Crystal; Case; Functional; Remark; Result
BuSH adsorbed on amorphous SiO2 with 4.1 Si-CH3 per nm²; coverage 0.69 per nm², intact; r2SCAN+rVV10; one small patch, and a learned potential made the glass; shortest non-bonded adsorbate S to surface H distance 2.84 angstrom
SOCl2/Si(100)-(2×1)-H (one H bonded to each dimer atom); coverage 0.85 per nm², intact; r2SCAN+rVV10; at best metastable, as a reacted form is lower in r2SCAN+rVV10; "shortest non-bonded adsorbate S to surface H distance 2.76 angstrom; largest change in S–O bond distance upon adsorption 0.005 angstrom; largest change in S–Cl bond distance upon adsorption 0.003 angstrom"